## MgO2 (Pa-3), B substituting for O, 1 in 32
rSCAN results
M_tot per cell: 1 μ_B
maximum spin magnetic moment on a single atom: 0.137 μ_B

## Mg2RuH6 (Fm-3m), V_H^{0}, 72-atom cell
vdW-DF-cx results
M_tot per cell: 1 μ_B
maximum spin magnetic moment on a single atom: 0.328 μ_B

## Zn3S2Se (Cmc21), In_Zn (site 3 of 3), 16.7% In
DFT (r2SCAN) results
remark: doubtful: the moment doesn't fit the electron count, so bands are partly filled on this k-mesh
M_tot per cell: 0.861 μ_B
maximum spin magnetic moment on a single atom: 0.229 μ_B

## Ca7CuPt2O12 (C2), N substituting for O (site 3 of 6), 1 in 24
AK13 results
remark: doubtful: the moment doesn't fit the electron count, so bands are partly filled on this k-mesh
M_tot per cell: 1.995 μ_B
maximum spin magnetic moment on a single atom: 0.648 μ_B